compound  symmetry  functional  result
YIrAsO  P4/nmm  r²SCAN  C_abs/V of a small sphere in water (400–700 nm) 11 μm²/μm³; C_abs/V of a small sphere in water (700–1350 nm) 7.7 μm²/μm³
InTaO4  Pnc2, #30  r²SCAN  ΔE(VB1–VB2) 0.14 eV